First-principles data

* CrFe2NiB4 (Pmma, #51): r2SCAN (remark: the magnetic order is undecided) magnetization M 0.56 μ_B/atom
* VCr3Ni3 (Amm2): r2SCAN mean atomic volume 11.8 Å³/atom
* CsTlFe2O4 (P1, #1): HSE06 computed energy gap 3.39 eV
* MgMn2Rh2P4 (P2_1/m, #11): r2SCAN+rVV10 maximum magnetic moment on an individual atom 3.22 μB, net magnetization 0.00 T, absolute value of the spin polarization at EF 0.00 %, magnetic energy difference ΔE = E_other − EFM (lowest-energy other order) -47 meV per magnetic atom
* CoSnF4 (C2/c, #15): r2SCAN+U+rVV10 magnetization M 0.00 μ_B/atom
* CrGeTe3 (Fdd2, #43): r2SCAN+rVV10 B0 40 GPa [measured: CrGeTe3 (R-3): bulk modulus = 48 GPa (298 K, Birch-Murnaghan fit with pressure derivative 4, high-pressure XRD)]
* Cu3Zn2O5 (P-1): r2SCAN maximum magnetic moment on an individual atom 0.59 μB, net magnetization 0.00 T, magnetic energy difference ΔE = E_other − EFM (lowest-energy other order) -42 meV per magnetic atom
* BaTa2Se4 (Pmm2, #25): r2SCAN+rVV10 mean atomic volume 24.7 Å³/atom
* Zn2(CO3)S (Pccn, #56): r2SCAN+rVV10 magnetization M 0.00 μ_B/atom
* MnFeGa2Rh4O12 (P-6m2, #187): HSE06 crystal density 6.78 g cm⁻³
* Be4MnO5 (P2_1, #4): r2SCAN+U magnetization M 0.00 μ_B/atom
* Fe3CuAl4 (I4/mmm): r2SCAN maximum magnetic moment on an individual atom 2.14 μB, net magnetization 0.23 T, absolute value of the spin polarization at EF 22 %, magnetic energy difference ΔE = E_other − EFM (lowest-energy other order) -158.4 meV per magnetic atom
* Co4Ni3Pd (P4/mmm, #123), double counting: fixed, bands: r2scan, kelvin: 600: r2SCAN+DMFT at 600 K with a fixed double counting, paramagnetic charge gap of the paramagnetic DMFT solution 0.0 eV, largest screened local moment along one axis from paramagnetic DMFT 1.00 μB, maximum DMFT instantaneous local moment √⟨m_z²⟩ 1.65 μB
* Ag2HfTiO5 (P1, #1): r2SCAN mean atomic volume 14.0 Å³/atom
* Mg2Cr5C3 (R3m, #160): r2SCAN ΔEf 0.07 eV per atom
* Ti5V2MnC8 (I4/mmm, #139): r2SCAN (remark: the magnetic order is undecided) maximum magnetic moment on an individual atom 2.35 μB, net magnetization 0.17 T, absolute value of the spin polarization at EF 20 %
* Na15CaIn4O9F11 (Pm, #6): r2SCAN ΔEf -2.52 eV per atom
* TaRe2C2 (P-3m1, #164): r2SCAN ΔEf -0.07 eV per atom
* SrAu4S3 (Ibam, #72): r2SCAN crystal density 8.59 g cm⁻³, cohesive energy of the solid 3.67 eV per atom
* Pb2Sb2Te3 (R-3m, #166): rev-vdW-DF2 crystal density 6.58 g cm⁻³, E_hull (compound itself excluded from the hull) 151 meV per atom, DOS at EF 0.05 per eV per atom
* ZrNb3Fe8(01-11) surface (P3m1, #156): PBEsol surface energy per unit area 3.07 J/m²
* Mn3ZrS5 (C2/m, #12): r2SCAN+rVV10 maximum magnetic moment on an individual atom 4.27 μB, magnetic energy difference ΔE = E_other − EFM (lowest-energy other order) -85 meV per magnetic atom
* Zr7CN8 (P-1): r2SCAN mean atomic volume 13.6 Å³/atom
* Li5AgHg3Sb4 (P-42m, #111): r2SCAN+rVV10 mean atomic volume 22.1 Å³/atom
* ordered W0.8Mo0.2(501) surface (I4/m, #87): r2SCAN workfunction 4.25 eV
* CaMnAl2O6 (C2, #5): r2SCAN+U magnetization M 0.00 μ_B/atom
* BaVSe4 (R-3c, #167): r2SCAN mean atomic volume 26.3 Å³/atom
* ZnBe2S3 (I4/mmm, #139): r2SCAN+rVV10 mean atomic volume 17.3 Å³/atom
* Mn3IrCu8Te2 (R-3m, #166): r2SCAN shear modulus of elasticity 17 GPa, Young's modulus E 43 GPa
* AsS2 (P2_1, #4): diffusion Monte Carlo on cohesion (with LDA's fixed nodes, against r2SCAN+rVV10) DMC correction to E_coh -0.23 eV per atom
* MgMn2ZnSn2 (P4mm, #99): r2SCAN maximum magnetic moment on an individual atom 3.89 μB, net magnetization 0.73 T, absolute value of the spin polarization at EF 44 %, magnetic energy difference ΔE = E_other − EFM (lowest-energy other order) 5 meV per magnetic atom
* orthorhombic LaYO3 (Pnma, #62): r2SCAN mean atomic volume 15.3 Å³/atom